[DFT-PBEsol] BeHg₄Se₅ (beryllium mercury selenide) in I4̄, #82, (001) in-plane biaxial strain of -1% (remark: without LO-TO splitting): maximum zone-center phonon frequency (no LO-TO splitting) = 454 cm-1